Within r2SCAN+rVV10, rhombohedral ZrTiPd2Si2 in R3m is found to have an effective mass of electrons of 0.94 mₑ.
Within DFT (PBEsol), Sr2Nb2O7 in Cmc21 is found to have an effective mass of electrons of 0.89 mₑ.
InAsS in C2/m was studied in r2SCAN+D3(BJ), where its effective mass of electrons equals 0.21 mₑ.
tetragonal AuInS2 in P4_2/m (+1% biaxial strain in the (001) plane, other dimensions held) was studied in HSE06 hybrid DFT, where its effective mass of electrons equals 1.13 mₑ.
Within r2SCAN meta-GGA, monoclinic Hg2Mg3Se3Te2 in Cm is found to have an effective mass of electrons of 0.14 mₑ.
Within mTASK, rhombohedral AuScO2 in R-3m is found to have an effective mass of electrons of 0.63 mₑ.
post-aragonite CaCO3 in Pmmn was studied in r2SCAN meta-GGA (remark: doubtful), where its effective mass of electrons equals 1.84 mₑ.
monoclinic Rb4CuAu3O8 in Cm (at 0.5 GPa) was studied in r2SCAN meta-GGA, where its effective mass of electrons equals 2.54 mₑ.
monoclinic Mg3Zn2CdS3Se3 in Cm was studied in mBJ, where its effective mass of electrons equals 0.27 mₑ.
trigonal Mg2HgZnTe4 in P3m1 was studied in DFT (PBEsol), where its effective mass of electrons equals 0.07 mₑ.
monoclinic C10H4N4S4 in P2_1/c (at 4 GPa) was studied in DFT-LDA, where its effective mass of electrons equals 2.75 mₑ.
orthorhombic ordered GeS0.5Se0.5 in Pmc2_1 was studied in rev-vdW-DF2, where its effective mass of electrons equals 0.24 mₑ.
triclinic C5H6N2O5 in P-1 (+2.4% biaxial strain in the (001) plane) was studied in MGGAC (remark: doubtful), where its effective mass of electrons equals 6.14 mₑ.
Within PBEsol+SOC, γ-MgH2 in Pbcn is found to have an effective mass of electrons of 0.52 mₑ.
Within r2SCAN+D3(BJ), trigonal ZrSe2O6 in P-3m1 is found to have an effective mass of electrons of 1.00 mₑ.
Hf2PdS6 in P-1 was studied in HSE06+D3 (remark: doubtful), where its effective mass of electrons equals 0.69 mₑ.
Ca2LaNaSe4 in Cmmm was studied in HSE06 hybrid DFT, where its effective mass of electrons equals 0.44 mₑ.
Within r2SCAN meta-GGA, cubic YGaO3 in Pm-3m is found to have an effective mass of electrons of 0.51 mₑ.
tetragonal Na3TaS4 in I-42m was studied in DFT (PBEsol), where its effective mass of electrons equals 1.03 mₑ.
Within r2SCAN meta-GGA, rhombohedral Na2LiCu3C6 in R32 is found to have an effective mass of electrons of 0.40 mₑ.
Within LAK, orthorhombic Be2Ag4SiGeS8 in Amm2 is found to have an effective mass of electrons of 0.36 mₑ.
orthorhombic CS2 in Cmce (at 3 GPa) was studied in r2SCAN meta-GGA, where its effective mass of electrons equals 0.97 mₑ.
Within EV93, orthorhombic Ag2SiSe3 in Cmc2_1 is found to have an effective mass of electrons of 0.18 mₑ.
monoclinic Ba2AlGeP in P2_1/m was studied in rSCAN, where its effective mass of electrons equals 0.44 mₑ.
Within DFT (PBEsol), monoclinic Ba3MoO6 in C2/m is found to have an effective mass of electrons of 0.80 mₑ.
rhombohedral Sc2CF2 in R-3m was studied in GLLB-SC, where its effective mass of electrons equals 0.72 mₑ.
Within DFT (PBEsol), Ga3B5N7P in P3m1 is found to have an effective mass of electrons of 0.88 mₑ.
monoclinic Bi2Te3O10 in C2/c (-2.25% biaxial strain in the (001) plane) was studied in DFT (PBEsol), where its effective mass of electrons equals 2.42 mₑ.
orthorhombic Cd2SbPO6 in Cmcm was studied in r2SCAN meta-GGA, where its effective mass of electrons equals 0.80 mₑ.
Within r2SCAN meta-GGA, monoclinic ScO2 in C2/m (-2.4% biaxial strain in the (001) plane) is found to have an effective mass of electrons of 1.46 mₑ.
Be8CoIrAl2 in P-4m2 was studied in LAK, where its effective mass of electrons equals 0.38 mₑ.
Within r2SCAN+D3(BJ), C4Cl3CoO4Si in R3 is found to have an effective mass of electrons of 6.68 mₑ.